Computed values

compound; symmetry; case; functional; remark; result; experiment
ordered AlP0.5Sb0.5; R3m, #160; (11-20) facet, 10.3 Å film; LDA; -; ionization potential 5.18 eV; -
NbTi3O8; Cm; P substituting for O (site 3 of 8), 1 in 24; HSE06; doubtful: it includes the strain energy of another functional's geometry; substitution energy 6.21 eV; -
InNi2Sn2; Pmmn, #59; (100) facet, 6.6 Å film; HSE06; -; density of states within about 0.2 eV of the Fermi level 0.350 states/eV per atom; -
spinel Mg2O4V; -; substitutional Ga impurity at the Mg site, 1 in 8; PBEsol; -; substitution energy 2.74 eV; -
Cu2HfSSe2; C2/m, #12; (001) facet, 6.6 Å film; HISS; -; ionization potential 5.17 eV; -
SeTe6Zn7; R3m, #160; substitutional Sb impurity at the Te site (site 4 of 6), 1 in 18; HSE06; doubtful; "computed widest gap near the Fermi level 1.330 eV; net spin moment of the cell 0.000 μB; largest spin moment on one atom 0.000 μB"; -
cadmium dibromide; P6_3mc, #186; two-dimensional crystal, 4 layers; HSE12s; -; computed band gap 4.32 eV; bulk CdBr2 (R-3m): band gap 4.5 eV
As2CaCo4; -; film, in (100) orientation,, about 14 Å thick (on the ordered crystal's own axes), with Bi for the outermost As; PBEsol; doubtful; net magnetic moment 0.30 μB per atom; -
Sc4Co2Au; -; (0001) film, about 14 Å thick (on the ordered crystal's own axes), with Ti for the outermost Sc; PBEsol; doubtful; "mean distance to the nearest neighbour 2.627 Å; height between the outermost atoms 12.43 Å; distance from a replaced site to the nearest atom of the rest of the film 2.613 Å"; -
Co3IrRu; Imm2, #44; (010) facet, 3.5 Å film; r2SCAN; -; "density of states within about 0.2 eV of the Fermi level 0.934 states/eV per atom; spin polarisation near the Fermi level -2.66 %; largest spin moment on one atom 1.965 μB"; -
PbSe2Zn; P6_3mc, #186; substitutional Bi impurity at the Pb site, 1 in 8; LDA; doubtful: it includes the strain energy of another functional's geometry; substitution energy 0.79 eV; -
Ag8Cu2Mn; C2/m, #12; -; r2SCAN; -; formation energy 0.07 eV per atom; -
Se2Te; C2, #5; two-dimensional crystal, 1 layer; HSE06+D3; -; cleavage energy 0.22 J/m²; -
AsF6HK2; P1, #1; neutral K monovacancy (6-fold site), 30-atom cell; HSE06; -; "computed widest gap near the Fermi level 3.595 eV; computed gap between filled and empty levels 2.361 eV; net spin moment of the cell 1 μB; largest spin moment on one atom 0.209 μB"; -
stannite copper zinc silicon selenide; -; substitutional Ga impurity at the Zn site, 1 in 4; PBEsol; -; substitution energy 0.88 eV; -
AuNSr6; C2/m, #12; substitutional C impurity at the N site, 1 in 4; PBEsol; -; density of states within about 0.4 eV of the Fermi level 0.811 states/eV per atom; -
AgAuCl4; -; Hg substituting for Ag in a sheet, 1 in 6; r2SCAN; -; work function 5.96 eV; -
Ca2HfO4; Pbam; Zr substituting for Hf, 1 in 4; rev-vdW-DF2; doubtful: it includes the strain energy of another functional's geometry; substitution energy 0.37 eV; -
GeSc2Te4; P-1, #2; (001) facet, 12.8 Å film; HSE06; -; computed smallest direct gap 1.220 eV; -
Y5ScSb6; C2/m; -; vdW-DF2; -; density of states within about 0.4 eV of the Fermi level 0.151 states/eV per atom; -
nickelous oxide; R-3m, #166; substitutional As impurity at the O site, 1 in 14; HSE06; doubtful; "net spin moment of the cell 0.000 μB; largest spin moment on one atom 1.650 μB"; -
GeInTe3; R-3, #148; two-dimensional crystal, 2 layers; HSE06+D3; -; ionization potential 5.68 eV; -
Ag3BrI2; Imm2, #44; -; PBEsol; without LO-TO splitting; highest zone-center phonon frequency 135 cm⁻¹; -
STeW; Imm2, #44; two-dimensional crystal, 1 layer; rVV10; -; hole mass (harmonic mean over directions) 0.456 m_e; -